Calculated properties

Crystal, System, Theory, Remark, Result
amorphous Si₃N₄ surface with 4.3 NH₂ nm⁻² and 4.3 NH nm⁻², "reaction Mo(CO)6 → Mo(CO)5* + CO at a full inhibitor layer of acetylacetone (enol) (bound by Hacac + NH2* → C5H7O2* + NH3; 3.4 per nm²), less one molecule per cell,, supercell area of 1.16 nm²", r2SCAN+rVV10, not checked against measurements; its edge-sharing tetrahedra may be unusually reactive; one patch of a glass that a learned potential made; the slab has a lower form, ΔEr for forming the adsorbed products from the non-interacting reactants 0.90 eV; reaction energy from the separated reactants to the separated products 1.03 eV
a-Al₂O₃ (7.2 OH/nm²), "reaction O-H* + Mo(MeCp)(CO)2(NO) → O-Mo(CO)2(NO)* + MeCpH (Mo(MeCp)(CO)2(NO) = dicarbonyl(methylcyclopentadienyl)(nitrosyl)molybdenum) at a full inhibitor layer of acetic acid (bound by AcOH + OH* → C2H3O2* + H2O; 5.4 per nm²), less one molecule per cell,, supercell area of 1.11 nm²", ωB97M-V//r2SCAN+rVV10, not checked against measurements; one patch of a glass that a learned potential made; the reference layer relaxed to a lower form; the slab has a lower form, ΔEr for forming the adsorbed products from the non-interacting reactants 1.55 eV; reaction energy from the separated reactants to the separated products 2.15 eV
decomposition of adsorbed CH₂NH to adsorbed CH₂ and adsorbed NH on the Rh(111) surface, -, rev-vdW-DF2, not checked against measurements, reaction energy at infinite separation of the adsorbed species -0.27 eV
"H-containing amorphous SiOCN (11 at.% H, simulated as Si₄₀O₄₀N₁₈C₁₀H₁₄)", "reaction Si-C + HF → Si-F + H-C of one molecule with one Si-C bond, at one 1.84 Å bond picked for a low transition state, with the attacked Si bonded to 2 O, 1 N and 1 C, and the leaving C to 4 Si at angles of 96°, 103° and 119° to the bond", PBE0-D3(BJ) on r2SCAN+rVV10 geometries, the same calculation in r2SCAN+rVV10 missed its lab check on reaction energies; the glass is a bond-switching model, E(product) − E(empty glass) − E(free molecule) -1.10 eV
Mo(NH₂)(OH)* dissociation to Mo(NH₂)* + OH* on β-Mo₂N(001) (Mo/N termination), -, RPBE//rev-vdW-DF2, this method puts whole depositions too far uphill; the program warned about an electronic state, reaction energy at infinite separation of the adsorbed species 1.20 eV
surface reaction MoO₃_ads → MoO₂_ads + O_ads on single-crystal Mo(110), -, r2SCAN+rVV10//rev-vdW-DF2, this method puts whole depositions too far uphill, reaction energy at infinite separation of the adsorbed species -0.90 eV
the reaction MoCl5* + H* → MoCl4* + HCl* on Si-terminated tetragonal MoSi2(112), -, rev-vdW-DF2, this method puts whole depositions too far uphill, reaction energy at infinite separation of the adsorbed species 1.25 eV
a-SiO₂ (4.1 OH/nm²), "reaction O-[C4H12NSi]* + MoCp2H2 → O-MoH(C5H5)2* + [C4H12NSi]H (MoCp2H2 = bis(cyclopentadienyl)dihydridomolybdenum) at a full inhibitor layer of bis(dimethylamino)dimethylsilane (bound by SiMe2(NMe2)2 + H* → SiC4H12N* + C2H7N; 2.1 per nm²), less one molecule per cell,, supercell area of 1.45 nm²", rev-vdW-DF2//r2SCAN+rVV10, not checked against measurements; one patch of a glass that a learned potential made; the reference layer relaxed to a lower form; the slab has a lower form, ΔEr for forming the adsorbed products from the non-interacting reactants 0.71 eV; reaction energy from the separated reactants to the separated products 1.38 eV
the reaction MoBr* → Mo* + Br* on Si-terminated Mo5Si3(110), -, r2SCAN+rVV10//rev-vdW-DF2, this method puts whole depositions too far uphill, reaction energy at infinite separation of the adsorbed species 0.58 eV
CH₃C(CH)O* + O* → CH₃C(C)O* + OH* on Ru(101̄5), -, r2SCAN+rVV10//rev-vdW-DF2, not checked against measurements, reaction energy at infinite separation of the adsorbed species -0.48 eV
clean TiN(100) surface, "reaction [C4H9S]* + ZrCl4 → Cl* + [C4H9S]ZrCl3 at a full inhibitor layer of butanethiol (bound by BuSH → C4H9S* + ½ H2; 5.6 per nm²), supercell area of 1.78 nm²", optB88-vdW//r2SCAN+rVV10, not checked against measurements; other bonds change too; the reference layer relaxed to a lower form, reaction energy from the separated reactants to the separated products 1.82 eV
fragmentation of surface-bound SiH₃SiH₂ into surface-bound SiH₃ and SiH₂ on CoSi(100) with Co/Si termination and a pre-existing Si adlayer of 12.8 atoms nm⁻², A = 1.17 nm², rev-vdW-DF2, not checked against measurements, reaction energy at infinite separation of the adsorbed species -0.21 eV